Simulation summary

r²SCAN+rVV10 run on Mo₂RhNi (I4/mmm) (remark: doubtful: it includes the strain energy of another functional's geometry) finished: formation energy per atom = 0.0 eV per atom
r²SCAN run on Pb₂CdSeTe₂ (C2/m) finished: calculated direct gap E_g,dir = 0.863 eV